| compound | symmetry | method | result |
|---|---|---|---|
| triclinic Na2Cu2Si4O11 | #2 | PBE | site magnetic moment (max.) 0.61 Bohr magnetons; saturation magnetization 0.00 T; E(lowest non-FM order) − E(FM) -34 meV per magnetic atom |
| rhombohedral LuCd2NbO6 | #146 | HSE06 | calculated band gap Eg 4.51 eV |